{"compound": "Na2AlCrO4", "space_group": "P2/m", "method": "r²SCAN+U shifted to the HSE06 gap", "direct absorption edge (α = 1 μm⁻¹) [eV]": 5.54, "theoretical absorption onset relative to the band gap [eV]": 0.37, "direct absorption edge (α = 10 μm⁻¹) [eV]": 6.30, "optical absorption coefficient for vertical transitions at a wavelength of 589 nm [per μm]": 0.00, "ideal solar conversion efficiency of a 0.5 micron thick PV cell without phonon-assisted absorption [%]": 0.0}
{"compound": "FeCr2Se4", "space_group": "C2/m", "method": "r2SCAN meta-GGA", "avg. Bader vol. (Fe) [Å³]": 11.6, "avg. Bader vol. (Cr) [Å³]": 10.5, "avg. Bader vol. (Se) [Å³]": 25.8}
{"compound": "trigonal NpGaSrO6", "space_group": "P-31c", "method": "r2SCAN meta-GGA", "E above hull [meV per atom]": 146, "E_coh [eV atom⁻¹]": 5.51, "mass per unit volume [g/cm3]": 6.21, "ΔHf (incl. SOC) [eV atom⁻¹]": -2.666}
{"compound": "orthorhombic ZnAuRuSc", "space_group": "Pmmm", "method": "r2SCAN meta-GGA", "K0 [GPa]": 153}
{"compound": "Ta12P7", "space_group": "P-6", "method": "r2SCAN meta-GGA", "interband contribution to ε2 at 3 eV": 20, "interband contribution to ε2 at 5 eV": 11}
{"compound": "orthorhombic FeCsO2", "method": "r²SCAN+U", "magnetic moment [Bohr magnetons per atom]": 0.00}
{"compound": "monoclinic PdCa3Si3", "space_group": "C2/m", "method": "r2SCAN meta-GGA", "dNN(Si–Si) [angstrom]": 2.42, "minimum Pd–Si interatomic distance [angstrom]": 2.54, "minimum Ca–Si interatomic distance [angstrom]": 3.03}
{"compound": "C18H18N8Pd", "space_group": "P-1", "method": "r²SCAN+rVV10", "electron effective mass along a direction 20° from [1−11] [m_e]": 3.6, "effective mass of electrons at an angle of 30° to the crystallographic a axis [m_e]": 5.2, "me* at 11° from b [m_e]": 11}
{"compound": "monoclinic Rb2ZnC2O6", "space_group": "C2/m", "method": "HSE06 hybrid DFT", "theoretical energy band gap [eV]": 4.82}
{"compound": "orthorhombic Nb2Hf3B6", "space_group": "Cmmm", "method": "r2SCAN meta-GGA", "avg. Bader vol. (Hf) [Å³]": 12.2, "avg. Bader vol. (Nb) [Å³]": 14.4, "avg. Bader vol. (B) [Å³]": 10.2}
{"compound": "Tl3HoSc2Se6", "space_group": "C2/m", "method": "r²SCAN+rVV10 shifted to the HSE06 gap", "remark": "4f levels left out", "theoretical absorption onset relative to the band gap [eV]": 1.10, "direct absorption edge (α = 10 μm⁻¹) [eV]": 2.95, "optical absorption coefficient for vertical transitions at a wavelength of 589 nm [per μm]": 0.24, "ideal solar conversion efficiency of a 0.5 micron thick PV cell without phonon-assisted absorption [%]": 8.1}
{"compound": "cubic PuScRa2O6", "space_group": "Fm-3m", "method": "r2SCAN meta-GGA", "E above hull [meV per atom]": 0.0, "E_coh [eV atom⁻¹]": 6.03, "mass per unit volume [g/cm3]": 8.88, "ΔHf (incl. SOC) [eV atom⁻¹]": -3.348}
{"compound": "monoclinic Ag3BrF5", "space_group": "C2/m", "method": "r2SCAN meta-GGA", "Ag 4d PDOS at EF (states/eV/Ag atom)": 0.33, "Br 4p PDOS at EF (states/eV/Br atom)": 0.50, "F 2p PDOS at EF (states/eV/F atom)": 0.13}
{"compound": "V2Ru3Si", "space_group": "Cmmm", "method": "r2SCAN meta-GGA", "bare plasma frequency ωpl [eV]": 2.86, "r.m.s. Fermi speed [×10⁵ m/s]": 2.80, "figure of merit ρ0λ [×10⁻¹⁶ Ω m²]": 18.1, "ħω_p,min [eV]": 2.31, "largest principal plasma frequency [eV]": 3.44, "resistivity × MFP along the best axis [×10⁻¹⁶ Ω m²]": 12.6}
{"compound": "monoclinic C14H4N4O2S2", "space_group": "P21/c", "method": "r²SCAN+rVV10", "C 2p PDOS per atom integrated over occupied states": 2.6, "C 2p-band center vs. VBM (occupied states) [eV]": -5.00, "H 1s PDOS per atom integrated over occupied states": 0.7, "H 1s-band center vs. VBM (occupied states) [eV]": -5.51, "O 2p PDOS per atom integrated over occupied states": 4.5, "O 2p-band center vs. VBM (occupied states) [eV]": -3.08}
{"compound": "Ag8SiS6", "space_group": "Pmn21", "method": "r2SCAN meta-GGA", "principal component of the electric field gradient at the silicon site [×10²¹ V/m²]": 0.67, "Si-site field-gradient asymmetry parameter": 0.28}